DFT results

Calculations on ordered Cu₂Cd₀.₅Zn₀.₅GeO₄ [P2] with r2SCAN meta-GGA yield a bulk modulus B0 of 150 GPa.

Calculations on gallium sesquioxide [P3̄m1] with G0W0@r²SCAN yield a calculated Eg^G₀W₀ of 2.61 eV. In experiments on Ga2O3 (β), the band gap is 4.6 eV (bulk sample, REELS).

With r2SCAN meta-GGA, we obtain for the (311) surface of Co2BeAl [Fm-3m] (no spin) a surface energy σ of 3.1 J m-2.

Calculations on indium incorporated on the tin sublattice in SnAgF₅ [C2/c] with the study of a defect (r²SCAN, along one configuration coordinate) yield a defect electron-phonon coupling strength (Huang-Rhys S) of 18.5 and a RT width of the acceptor PL band of 0.58 eV.

Calculations on CuCs₂SbSe₄ [Fddd] with HSE06 hybrid DFT yield an atomic volume of 37 Å3/atom.

Calculations on a (102) slab of Be₉Cu₂Pt [P4̄m2] with r2SCAN meta-GGA yield a surface energy σ of 2.4 J m-2.

Calculations on Al₂In₃Be₂Si₂N₉ [P1] (NM calculation) with r2SCAN meta-GGA yield a calculated minimum direct band gap of 2.78 eV.

Calculations on a (211) slab of AlRuLu₂ [P4/mmm] with r2SCAN meta-GGA yield a work function φ of 3.3 eV.